Relaxed structures from a DFT study of In on Ge's site at the 30° Shockley partial in Ge (Fd-3m)

They can include metastable forms and reference structures, such as a clean host or a free molecule. Learned potentials proposed many of the starting structures, and made any amorphous part.

The defect in the dipole's cell (Ge575In), relaxed in r2SCAN:
576
Lattice="21.4749 -19.7064 0.976 20.3655 19.7064 -0.8394 0 0 16.0607" pbc="T T T"
Ge 12.512 9.416 -0.337
Ge 28.771 10.253 -0.282
Ge 17.222 6.143 -0.165
Ge 26.492 6.965 -0.194
Ge 19.522 9.417 -0.151
Ge 26.47 9.414 -0.202
Ge 14.851 10.234 -0.215
Ge 14.878 12.705 -0.189
Ge 21.942 2.86 -0.057
Ge 17.278 3.684 -0.096
Ge 24.245 3.685 -0.084
Ge 24.187 6.14 -0.14
Ge 19.544 6.957 -0.137
Ge 21.842 10.233 -0.149
Ge 21.851 12.693 -0.117
Ge 17.217 13.518 -0.123
Ge 24.166 13.514 -0.146
Ge 24.207 15.971 -0.077
Ge 17.285 15.982 -0.04
Ge 19.624 16.806 -0.021
Ge 19.746 -0.417 0.085
Ge 15.199 0.401 0.072
Ge 22.046 0.403 0.061
Ge 12.933 -0.431 0.152
Ge 12.969 -2.902 0.286
Ge 26.899 -2.866 0.263
Ge 29.338 -6.981 0.427
In 31.696 -3.563 0.408
Ge 10.747 -6.303 0.459
Ge 31.669 -6.175 0.531
Ge 10.74 -3.896 0.457
Ge 8.409 -7.022 0.582
Ge 6.142 -2.895 0.699
Ge 34.148 -2.798 0.922
Ge 6.205 -0.41 0.875
Ge 3.948 0.428 0.977
Ge 41.295 -0.427 1.114
Ge 39.01 0.415 1.178
Ge 4.233 2.886 1.205
Ge 6.602 3.687 1.282
Ge 34.324 -0.372 1.375
Ge 6.648 6.153 1.369
Ge 34.565 3.763 1.501
Ge 34.586 6.203 1.543
Ge 8.997 6.938 1.581
Ge 32.261 2.981 1.72
Ge 13.711 6.131 1.746
Ge 29.958 7.01 1.671
Ge 29.943 9.449 1.693
Ge 11.356 10.247 1.658
Ge 9.599 -0.654 1.792
Ge 11.433 2.809 1.752
Ge 13.755 3.667 1.83
Ge 27.664 6.157 1.801
Ge 16.039 6.957 1.827
Ge 16.026 9.422 1.806
Ge 25.311 10.228 1.815
Ge 25.312 12.679 1.842
Ge 18.457 2.861 1.936
Ge 25.418 2.866 1.923
Ge 20.77 3.679 1.939
Ge 27.711 3.704 1.855
Ge 20.711 6.137 1.88
Ge 23.024 6.955 1.868
Ge 23 9.41 1.855
Ge 18.355 10.236 1.853
Ge 18.373 12.699 1.887
Ge 20.699 13.517 1.901
Ge 30.081 -0.389 2.039
Ge 25.555 0.408 2.014
Ge 20.758 15.977 1.98
Ge 23.078 16.807 1.955
Ge 16.286 -0.422 2.133
Ge 23.254 -0.417 2.058
Ge 11.748 0.382 2.132
Ge 18.586 0.406 2.09
Ge 18.766 -16.817 2.199
Ge 21.087 -15.987 2.175
Ge 21.068 -3.689 2.207
Ge 16.421 -2.879 2.225
Ge 23.38 -2.873 2.211
Ge 21.141 -13.527 2.253
Ge 16.527 -12.689 2.31
Ge 23.466 -12.708 2.266
Ge 16.527 -10.238 2.335
Ge 23.484 -10.245 2.299
Ge 18.839 -9.42 2.295
Ge 25.812 -9.431 2.344
Ge 18.816 -6.965 2.281
Ge 25.809 -6.964 2.323
Ge 14.173 -6.167 2.347
Ge 21.129 -6.147 2.269
Ge 14.128 -3.712 2.291
Ge 28.071 -3.667 2.342
Ge 28.137 -6.14 2.397
Ge 9.581 -3.01 2.431
Ge 32.254 0.619 2.353
Ge 30.495 -10.283 2.51
Ge 11.896 -9.462 2.457
Ge 11.882 -7.023 2.479
Ge 30.363 -2.8 2.456
Ge 32.842 -6.986 2.568
Ge 7.254 -6.218 2.609
Ge 7.277 -3.779 2.653
Ge 35.186 -6.167 2.783
Ge 7.578 0.375 2.8
Ge 35.287 -3.696 2.888
Ge 37.638 -2.901 2.973
Ge 2.833 -0.426 2.977
Ge 0.548 0.416 3.042
Ge 37.904 -0.438 3.186
Ge 35.657 0.427 3.297
Ge 7.801 2.823 3.271
Ge 35.708 2.902 3.462
Ge 10.176 6.077 3.625
Ge 33.431 7.01 3.569
Ge 10.172 3.582 3.686
Ge 31.1 3.881 3.69
Ge 31.094 6.288 3.69
Ge 12.515 6.924 3.732
Ge 12.52 9.403 3.687
Ge 28.788 10.236 3.731
Ge 26.504 6.969 3.818
Ge 26.476 9.421 3.811
Ge 14.851 10.237 3.804
Ge 14.87 12.711 3.829
Ge 14.948 2.851 3.882
Ge 28.86 2.911 3.872
Ge 17.27 3.677 3.922
Ge 24.253 3.683 3.928
Ge 17.215 6.138 3.852
Ge 24.198 6.14 3.872
Ge 19.538 6.955 3.878
Ge 19.522 9.416 3.862
Ge 21.842 10.234 3.865
Ge 21.858 12.695 3.896
Ge 17.213 13.514 3.9
Ge 24.176 13.516 3.866
Ge 24.228 15.975 3.933
Ge 28.901 0.449 4.001
Ge 21.949 2.862 3.957
Ge 17.293 15.976 3.998
Ge 19.622 16.806 4.01
Ge 19.794 -0.415 4.087
Ge 26.643 -0.412 4.077
Ge 15.073 0.398 4.12
Ge 22.093 0.406 4.062
Ge 22.221 -16.817 4.176
Ge 17.643 -15.973 4.232
Ge 24.56 -15.987 4.196
Ge 17.594 -3.697 4.231
Ge 19.895 -2.872 4.204
Ge 12.765 -0.457 4.23
Ge 17.677 -13.518 4.299
Ge 24.622 -13.524 4.278
Ge 19.991 -12.699 4.269
Ge 26.961 -12.712 4.342
Ge 19.997 -10.241 4.3
Ge 22.316 -9.425 4.303
Ge 15.346 -6.973 4.343
Ge 22.296 -6.966 4.287
Ge 17.652 -6.152 4.289
Ge 24.617 -6.152 4.313
Ge 24.54 -3.692 4.255
Ge 12.97 -2.905 4.307
Ge 26.847 -2.866 4.292
Ge 13.069 -10.265 4.433
Ge 26.99 -10.242 4.366
Ge 15.369 -9.424 4.352
Ge 29.339 -6.943 4.435
Ge 29.329 -9.428 4.487
Ge 10.7 -6.174 4.483
Ge 31.679 -6.088 4.527
Ge 10.682 -3.711 4.488
Ge 31.672 -3.586 4.479
Ge 8.406 -7.022 4.598
Ge 6.186 -2.925 4.705
Ge 6.402 -0.458 4.822
Ge 34.077 -2.858 4.872
Ge 4.1 0.409 4.941
Ge 32.314 0.631 4.92
Ge 41.235 -0.426 5.178
Ge 4.257 2.878 5.208
Ge 34.455 -0.424 5.26
Ge 38.95 0.415 5.255
Ge 6.617 3.681 5.276
Ge 6.659 6.152 5.373
Ge 34.584 3.78 5.485
Ge 32.291 2.984 5.597
Ge 34.592 6.215 5.555
Ge 9.004 6.941 5.59
Ge 29.953 7.016 5.737
Ge 29.942 9.453 5.736
Ge 11.349 10.271 5.655
Ge 11.403 2.79 5.782
Ge 13.703 6.115 5.77
Ge 27.655 6.17 5.829
Ge 16.032 6.947 5.844
Ge 16.026 9.414 5.821
Ge 25.31 10.227 5.829
Ge 30.263 -0.368 5.915
Ge 18.461 2.862 5.947
Ge 25.41 2.87 5.948
Ge 13.739 3.645 5.854
Ge 27.698 3.719 5.873
Ge 20.713 6.138 5.891
Ge 23.025 6.954 5.878
Ge 22.999 9.409 5.868
Ge 18.357 10.228 5.869
Ge 18.379 12.691 5.9
Ge 25.306 12.676 5.862
Ge 20.705 13.514 5.913
Ge 20.771 3.681 5.951
Ge 20.773 15.974 5.993
Ge 23.094 16.808 5.964
Ge 16.323 -0.425 6.096
Ge 23.222 -0.416 6.107
Ge 18.612 0.407 6.07
Ge 25.513 0.413 6.079
Ge 18.759 -16.816 6.225
Ge 21.082 -15.984 6.199
Ge 21.055 -3.69 6.231
Ge 16.423 -2.881 6.229
Ge 23.361 -2.872 6.238
Ge 21.138 -13.524 6.272
Ge 16.533 -12.684 6.32
Ge 23.463 -12.7 6.285
Ge 23.486 -10.238 6.315
Ge 18.839 -9.419 6.313
Ge 18.813 -6.965 6.301
Ge 25.81 -6.955 6.337
Ge 21.125 -6.148 6.288
Ge 14.132 -3.716 6.311
Ge 28.102 -3.657 6.325
Ge 11.574 0.355 6.256
Ge 16.528 -10.234 6.351
Ge 11.897 -9.465 6.444
Ge 25.817 -9.422 6.362
Ge 11.886 -7.028 6.442
Ge 14.178 -6.17 6.355
Ge 28.143 -6.13 6.412
Ge 30.442 -2.805 6.406
Ge 30.496 -10.278 6.524
Ge 32.835 -6.946 6.585
Ge 7.247 -6.223 6.629
Ge 9.55 -2.999 6.579
Ge 7.257 -3.787 6.7
Ge 35.181 -6.158 6.808
Ge 35.221 -3.685 6.907
Ge 2.904 -0.423 6.936
Ge 7.393 0.415 6.924
Ge 37.587 -2.889 6.976
Ge 0.618 0.418 7.014
Ge 37.745 -0.418 7.244
Ge 9.529 -0.648 7.255
Ge 7.766 2.848 7.304
Ge 35.44 0.445 7.364
Ge 35.656 2.913 7.48
Ge 10.167 6.085 7.643
Ge 33.432 7.013 7.585
Ge 10.155 3.591 7.707
Ge 31.157 3.699 7.688
Ge 31.138 6.162 7.696
Ge 12.506 6.937 7.741
Ge 12.512 9.423 7.693
Ge 28.77 10.254 7.747
Ge 26.487 6.975 7.837
Ge 26.467 9.421 7.828
Ge 14.852 10.236 7.815
Ge 14.876 12.707 7.842
Ge 29.076 0.447 7.941
Ge 14.966 2.844 7.893
Ge 28.866 2.896 7.868
Ge 17.278 3.683 7.935
Ge 24.24 3.688 7.945
Ge 17.224 6.142 7.866
Ge 24.184 6.143 7.89
Ge 19.545 6.956 7.893
Ge 19.526 9.415 7.879
Ge 21.845 10.232 7.881
Ge 21.853 12.691 7.914
Ge 17.217 13.516 7.906
Ge 24.168 13.513 7.884
Ge 21.937 2.862 7.973
Ge 17.279 15.979 7.99
Ge 24.215 15.97 7.953
Ge 19.621 16.807 8.009
Ge 19.741 -0.417 8.114
Ge 26.766 -0.409 8.055
Ge 15.2 0.397 8.102
Ge 22.038 0.406 8.089
Ge 22.239 -16.816 8.185
Ge 24.575 -15.987 8.201
Ge 17.577 -3.695 8.25
Ge 19.876 -2.873 8.222
Ge 12.934 -0.432 8.183
Ge 17.614 -15.984 8.251
Ge 17.663 -13.524 8.317
Ge 24.63 -13.525 8.286
Ge 19.982 -12.704 8.287
Ge 19.997 -10.244 8.316
Ge 22.317 -9.424 8.319
Ge 22.301 -6.963 8.301
Ge 17.64 -6.151 8.307
Ge 24.624 -6.147 8.328
Ge 24.565 -3.685 8.256
Ge 12.97 -2.903 8.316
Ge 26.889 -2.864 8.294
Ge 26.97 -12.719 8.352
Ge 26.992 -10.246 8.38
Ge 15.361 -9.43 8.369
Ge 15.334 -6.978 8.361
Ge 13.05 -10.247 8.45
Ge 29.329 -9.429 8.503
Ge 29.332 -6.943 8.455
Ge 10.747 -6.303 8.489
Ge 10.74 -3.896 8.487
Ge 31.666 -3.591 8.488
Ge 8.41 -7.021 8.611
Ge 31.669 -6.09 8.558
Ge 6.148 -2.895 8.729
Ge 34.039 -2.839 8.919
Ge 6.207 -0.409 8.905
Ge 3.951 0.43 9.007
Ge 41.295 -0.426 9.145
Ge 39.008 0.415 9.21
Ge 4.236 2.889 9.236
Ge 6.604 3.69 9.311
Ge 34.264 -0.389 9.387
Ge 6.65 6.157 9.4
Ge 34.563 3.766 9.531
Ge 34.585 6.206 9.573
Ge 8.999 6.942 9.61
Ge 32.257 2.999 9.746
Ge 29.957 7.012 9.7
Ge 29.942 9.45 9.723
Ge 11.349 10.27 9.673
Ge 9.6 -0.655 9.822
Ge 11.434 2.808 9.781
Ge 13.715 6.125 9.77
Ge 27.661 6.166 9.827
Ge 16.028 9.422 9.836
Ge 25.311 10.23 9.848
Ge 25.414 2.869 9.95
Ge 13.757 3.661 9.857
Ge 27.703 3.715 9.877
Ge 20.71 6.137 9.912
Ge 16.039 6.957 9.856
Ge 23.023 6.955 9.9
Ge 23 9.41 9.887
Ge 18.357 10.235 9.882
Ge 18.374 12.698 9.917
Ge 25.312 12.68 9.873
Ge 20.7 13.516 9.93
Ge 30.089 -0.392 10.038
Ge 25.546 0.411 10.039
Ge 18.456 2.861 9.967
Ge 20.768 3.68 9.971
Ge 20.766 15.976 10.003
Ge 23.084 16.807 9.981
Ge 23.246 -0.415 10.084
Ge 18.584 0.406 10.121
Ge 18.765 -16.818 10.23
Ge 21.087 -15.986 10.206
Ge 21.059 -3.69 10.234
Ge 23.367 -2.872 10.235
Ge 16.286 -0.423 10.164
Ge 11.749 0.381 10.163
Ge 21.141 -13.527 10.283
Ge 16.526 -12.689 10.341
Ge 23.467 -12.707 10.297
Ge 23.485 -10.244 10.329
Ge 18.838 -9.421 10.326
Ge 18.814 -6.966 10.311
Ge 21.127 -6.147 10.3
Ge 14.126 -3.712 10.323
Ge 28.084 -3.675 10.346
Ge 16.418 -2.879 10.258
Ge 16.526 -10.238 10.365
Ge 25.814 -9.43 10.376
Ge 25.803 -6.964 10.354
Ge 14.173 -6.167 10.378
Ge 28.132 -6.143 10.437
Ge 30.411 -2.823 10.409
Ge 32.239 0.643 10.388
Ge 30.495 -10.277 10.542
Ge 11.895 -9.459 10.488
Ge 11.881 -7.021 10.51
Ge 9.583 -3.011 10.462
Ge 32.838 -6.947 10.61
Ge 7.255 -6.218 10.639
Ge 7.279 -3.779 10.684
Ge 35.189 -6.165 10.818
Ge 7.58 0.375 10.83
Ge 35.231 -3.696 10.919
Ge 37.606 -2.899 10.983
Ge 2.834 -0.426 11.006
Ge 0.55 0.417 11.07
Ge 37.89 -0.44 11.211
Ge 35.63 0.394 11.318
Ge 7.802 2.823 11.301
Ge 35.697 2.882 11.486
Ge 33.429 7.012 11.599
Ge 10.172 3.582 11.714
Ge 31.098 3.885 11.721
Ge 10.176 6.077 11.653
Ge 31.092 6.292 11.72
Ge 12.516 6.921 11.748
Ge 12.522 9.399 11.698
Ge 26.504 6.968 11.85
Ge 26.476 9.42 11.843
Ge 14.851 10.239 11.831
Ge 28.788 10.236 11.763
Ge 14.948 2.851 11.913
Ge 28.857 2.912 11.878
Ge 17.215 6.138 11.882
Ge 24.198 6.14 11.903
Ge 19.538 6.955 11.91
Ge 19.522 9.416 11.894
Ge 21.842 10.234 11.896
Ge 14.868 12.715 11.869
Ge 21.858 12.695 11.926
Ge 17.212 13.516 11.927
Ge 24.176 13.516 11.897
Ge 28.884 0.452 11.996
Ge 21.949 2.862 11.987
Ge 17.27 3.677 11.953
Ge 24.253 3.683 11.959
Ge 17.293 15.979 12.004
Ge 24.228 15.975 11.963
Ge 19.623 16.806 12.022
Ge 19.794 -0.414 12.117
Ge 26.631 -0.413 12.097
Ge 22.093 0.406 12.093
Ge 22.223 -16.817 12.206
Ge 24.561 -15.986 12.226
Ge 19.896 -2.871 12.235
Ge 15.073 0.398 12.151
Ge 17.633 -15.982 12.26
Ge 17.672 -13.524 12.329
Ge 24.622 -13.525 12.308
Ge 19.987 -12.704 12.299
Ge 19.995 -10.244 12.33
Ge 22.315 -9.427 12.333
Ge 22.296 -6.968 12.317
Ge 17.653 -6.152 12.32
Ge 24.617 -6.154 12.346
Ge 17.594 -3.697 12.263
Ge 24.541 -3.694 12.262
Ge 12.97 -2.904 12.339
Ge 26.847 -2.866 12.301
Ge 12.765 -0.457 12.262
Ge 26.961 -12.713 12.373
Ge 26.989 -10.242 12.399
Ge 15.368 -9.423 12.383
Ge 15.346 -6.973 12.373
Ge 13.068 -10.263 12.463
Ge 29.329 -9.43 12.522
Ge 29.338 -6.945 12.473
Ge 10.699 -6.174 12.514
Ge 10.682 -3.711 12.521
Ge 31.66 -3.588 12.483
Ge 8.406 -7.023 12.629
Ge 31.676 -6.09 12.583
Ge 6.187 -2.925 12.735
Ge 34.063 -2.865 12.933
Ge 6.402 -0.458 12.851
Ge 4.1 0.407 12.97
Ge 32.298 0.635 12.954
Ge 41.231 -0.428 13.201
Ge 4.256 2.876 13.238
Ge 34.436 -0.427 13.3
Ge 38.944 0.414 13.28
Ge 6.616 3.678 13.306
Ge 6.658 6.147 13.403
Ge 34.583 3.778 13.51
Ge 32.289 2.986 13.629
Ge 34.592 6.214 13.582
Ge 9.003 6.937 13.619
Ge 11.36 10.243 13.669
Ge 11.402 2.791 13.812
Ge 13.7 6.119 13.796
Ge 29.954 7.014 13.77
Ge 29.942 9.452 13.767
Ge 30.219 -0.345 13.905
Ge 13.737 3.648 13.881
Ge 27.706 3.705 13.899
Ge 20.713 6.138 13.922
Ge 27.66 6.159 13.856
Ge 16.031 6.948 13.873
Ge 23.026 6.954 13.909
Ge 16.023 9.415 13.85
Ge 22.999 9.409 13.899
Ge 18.354 10.231 13.898
Ge 25.31 10.225 13.861
Ge 18.377 12.695 13.93
Ge 25.306 12.675 13.893
Ge 20.704 13.515 13.942
Ge 18.462 2.862 13.978
Ge 25.413 2.867 13.977
Ge 20.773 3.68 13.983
Ge 20.766 15.976 14.016
Ge 23.089 16.808 13.991
Ge 16.324 -0.423 14.128
Ge 23.226 -0.418 14.136
Ge 18.614 0.407 14.102
Ge 25.517 0.411 14.11
Ge 21.08 -15.985 14.228
Ge 18.756 -16.818 14.252
Ge 21.136 -13.525 14.301
Ge 16.532 -12.684 14.35
Ge 23.461 -12.702 14.315
Ge 23.485 -10.239 14.344
Ge 18.84 -9.419 14.343
Ge 18.814 -6.964 14.332
Ge 21.127 -6.148 14.319
Ge 14.134 -3.715 14.343
Ge 21.066 -3.69 14.257
Ge 28.08 -3.651 14.324
Ge 16.425 -2.88 14.262
Ge 23.376 -2.874 14.261
Ge 30.371 -2.749 14.346
Ge 11.574 0.356 14.286
Ge 16.529 -10.234 14.38
Ge 25.814 -9.424 14.393
Ge 25.816 -6.956 14.369
Ge 14.179 -6.17 14.386
Ge 11.897 -9.465 14.475
Ge 11.886 -7.028 14.473
Ge 28.148 -6.129 14.451
Ge 30.497 -10.284 14.557
Ge 32.838 -6.991 14.628
Ge 9.548 -3 14.611
Ge 7.246 -6.224 14.66
Ge 7.254 -3.787 14.732
Ge 35.175 -6.153 14.846
Ge 35.262 -3.675 14.958
Ge 37.615 -2.89 14.987
Ge 2.901 -0.424 14.964
Ge 0.613 0.414 15.041
Ge 7.392 0.414 14.954
Ge 9.528 -0.647 15.286
Ge 37.747 -0.419 15.27
Ge 7.765 2.847 15.335
Ge 35.446 0.458 15.392
Ge 35.66 2.92 15.504
Ge 33.433 7.01 15.614
Ge 10.153 3.591 15.737
Ge 31.159 3.694 15.724
Ge 10.166 6.084 15.673
Ge 31.14 6.158 15.729
Ge 12.506 6.935 15.772
Ge 14.963 2.85 15.925
Ge 28.869 2.887 15.902
Ge 29.081 0.439 15.979
Ge 26.769 -0.412 16.087
Ge 22.234 -16.821 16.214
Ge 24.57 -15.995 16.23
Ge 17.617 -15.981 16.28
Ge 17.665 -13.522 16.346
Ge 24.623 -13.535 16.316
Ge 19.983 -12.703 16.317
Ge 19.998 -10.243 16.346
Ge 22.318 -9.424 16.349
Ge 22.304 -6.963 16.332
Ge 17.641 -6.151 16.337
Ge 17.585 -3.694 16.28
Ge 24.574 -3.685 16.287
Ge 19.887 -2.873 16.252
Ge 26.96 -12.735 16.381
Ge 26.98 -10.268 16.41
Ge 15.362 -9.43 16.399
Ge 15.335 -6.979 16.391
Ge 24.627 -6.147 16.359
Ge 13.051 -10.249 16.48
Ge 29.308 -9.453 16.534
